Computed values

At the r²SCAN level, amorphous P10Se77S13 (remark: a learned potential made the glass) shows a static relative permittivity εr of 8.590.

At the r²SCAN level, amorphous 66.7GeO2·33.3Ta2O5 (remark: a learned potential made the glass) shows a static relative permittivity εr of 11.511.

According to r²SCAN, amorphous Zn52In25Sn23 oxide (remark: a learned potential made the glass) has a static relative permittivity εr of 13.844.

At the r²SCAN level, amorphous Ge24Sb36Te26S14 (remark: a learned potential made the glass) shows a static relative permittivity εr of 27.993.